{"formula": "Cd2Ge2PBi2As", "sg": "P1", "case": "P1 order with 50% unlike pairs", "xc": "r²SCAN", "configurational energy (C2 ordering taken as zero) [meV per atom]": -9.240}
{"formula": "HgHfN₂", "sg": "P3m1", "xc": "vdW-DF-C09", "directionally averaged hole effective mass (harmonic mean) [mₑ]": 0.235}
{"formula": "ordered Rb₀.₅K₀.₅P₃", "sg": "P4/mcc", "xc": "HSE", "volume [A^3/atom]": 34}
{"formula": "PbCr₂O₅", "sg": "P2₁/m", "xc": "WC", "remark": "not the ground state", "total magnetic moment per atom [μB per atom]": 0.0}
{"formula": "CrAlF₆", "sg": "P4/mmm", "case": "P4/mmm ordered phase, 67% dissimilar pairs", "xc": "RPA@r²SCAN", "configurational energy (Fm3̄m ordering taken as zero) [meV per atom]": 9.635}
{"formula": "VTi₅C₆", "sg": "C2/m", "xc": "r²SCAN", "formation energy per atom [eV/atom]": -1.0}
{"formula": "caesium hexafluorobromate", "sg": "R3̄m", "case": "uniaxially strained by -1.5% along [0001]", "xc": "r²SCAN", "remark": "doubtful", "directionally averaged hole effective mass (harmonic mean) [mₑ]": 5.888}
{"formula": "In₂GeS₄", "sg": "I4̄m2", "case": "at 8 GPa", "xc": "GGA-PBEsol", "density of states within about 0.2 eV of the Fermi energy [states/eV per atom]": 0.180}
{"formula": "Mg₃HgZnSe₅", "sg": "R3m", "xc": "GGA-PBEsol", "formation energy per atom [eV/atom]": -0.9}
{"formula": "MgTaCo2", "sg": "Fm-3m", "xc": "LAK", "density of states within about 0.2 eV of the Fermi energy [states/eV per atom]": 0.390, "average electron speed at the Fermi level [10⁵ m/s]": 4.209, "spin polarisation of the electronic states near the Fermi level [%]": 60.68, "maximum spin magnetic moment on a single atom [μB]": 1.080}
{"formula": "scheelite-type barium tungstate", "sg": "I4₁/a", "case": "ε_biax = -2.25% in the (001) plane, all other strains zero", "xc": "HSE06@PBE", "calculated Eg^dir [eV]": 6.587}
{"formula": "europium diselenide", "sg": "P4/nmm", "case": "constrained to the LaSe₂ lattice", "xc": "WC", "calculated Eg [eV]": 0.0}
{"formula": "Ga₅N₂PSb₂", "sg": "R3m", "case": "at 7.5 GPa", "xc": "BEEF-vdW", "volume [A^3/atom]": 18}
{"formula": "ZnGeSe", "sg": "P3m1", "xc": "OFR2", "calculated Eg [eV]": 0.0}
{"formula": "C₁₄H₁₄B₂N₂O₁₂Pt", "sg": "P1̄", "case": "at 1.5 GPa", "xc": "r²SCAN+D3(BJ)", "remark": "doubtful: two programs disagree under rVV10", "ΔV/V [%]": -7.049}
{"formula": "PdCrS₄", "sg": "P2/m", "xc": "r²SCAN+rVV10", "density of states within about 0.2 eV of the Fermi energy [states/eV per atom]": 0.399, "spin polarisation of the electronic states near the Fermi level [%]": 38.97, "maximum spin magnetic moment on a single atom [μB]": 2.783}
{"formula": "C₁₄H₁₂N₂O₄", "sg": "P1̄", "case": "at 1.5 GPa", "xc": "TASK", "remark": "doubtful: the cell's symmetry or starting geometry may have kept it from a lower structure", "electron effective mass [mₑ]": 2.88}
{"formula": "ZrTiCoIn", "sg": "P4mm", "xc": "DFT-LDA", "density of states within about 0.2 eV of the Fermi energy [states/eV per atom]": 0.949, "average electron speed at the Fermi level [10⁵ m/s]": 2.456}
{"formula": "MgLa₂SiO₆", "sg": "R3̄", "xc": "GGA-PBEsol", "ε(0)": 25}
{"formula": "C₂H₆Cd", "sg": "P2₁/c", "xc": "MS1", "remark": "doubtful", "directionally averaged hole effective mass (harmonic mean) [mₑ]": 1.712}
{"formula": "Zr₄Ti₂WBi", "sg": "Amm2", "xc": "vdW-DF", "density of states within about 0.2 eV of the Fermi energy [states/eV per atom]": 0.886}
{"formula": "Hf₇AlC₂N₂", "sg": "Pmm2", "case": "under biaxial strain of -1.5% in the (001) plane", "xc": "LAK", "density of states within about 0.4 eV of the Fermi energy [states/eV per atom]": 0.415}
{"formula": "MnFe6Co", "sg": "P4/mmm", "case": "+0.75% uniaxial strain along [001]", "xc": "MEAM (force field)", "volume [A^3/atom]": 12}
{"formula": "H4GeNBr3", "sg": "R3", "xc": "HSE06+BSE", "median optical transition energy [eV]": 5.316}